Calculated properties

r2SCAN+rVV10 gives TiCu<sub>2</sub> (No. 63) ([001] axis strained uniaxially by +1.5%) a near-Fermi-level density of states (DOS, window half-width ≈ 0.2 eV) of 0.531 states/eV per atom. DFT-PBEsol gives ReFe<sub>2</sub>Al (No. 216) (cell parameters taken from MnFe<sub>2</sub>Al) a near-Fermi-level density of states (DOS, window half-width ≈ 0.2 eV) of 0.844 states/eV per atom, a mean Fermi speed of 2.158 10⁵ m/s, a spin polarisation of the electronic states near the Fermi level of -19.26 %, a G<sub>VRH</sub> of 92.71 GPa, an isotropic Young's modulus in the Voigt–Reuss–Hill (VRH) scheme of 249.7 GPa and a second-order elastic constant C<sub>11</sub> of 324.0 GPa. DFT-PBEsol predicts that IrCuAl (No. 74) (cell parameters taken from CoCuAl) has a near-Fermi-level density of states (DOS, window half-width ≈ 0.2 eV) of 0.678 states/eV per atom. HISS predicts that Co<sub>2</sub>Pd<sub>2</sub>Cu (No. 107) has a near-Fermi-level density of states (DOS, window half-width ≈ 0.2 eV) of 0.336 states/eV per atom, a spin polarisation of the electronic states near the Fermi level of -36.52 % and a largest single-site spin moment (m<sub>max</sub>) of 2.085 μB. rev-vdW-DF2 predicts that In<sub>2</sub>Sb<sub>2</sub>S<sub>3</sub>Te<sub>3</sub> (No. 10) has a near-Fermi-level density of states (DOS, window half-width ≈ 0.2 eV) of 0.228 states/eV per atom. DFT-PBEsol gives Ru4Cu3Ag2 (Imm2) (at 4 GPa) a near-Fermi-level density of states (DOS, window half-width ≈ 0.2 eV) of 0.910 states/eV per atom. DFT (LDA) gives Mo<sub>3</sub>NbAl<sub>2</sub>N<sub>2</sub> (No. 156) a near-Fermi-level density of states (DOS, window half-width ≈ 0.2 eV) of 0.798 states/eV per atom. DFT-HSE06 gives SnVMoS<sub>6</sub> (No. 156) (at 4 gigapascals) a near-Fermi-level density of states (DOS, window half-width ≈ 0.2 eV) of 0.107 states/eV per atom, a spin polarisation of the electronic states near the Fermi level of 36.11 % and a largest single-site spin moment (m<sub>max</sub>) of 1.214 μB.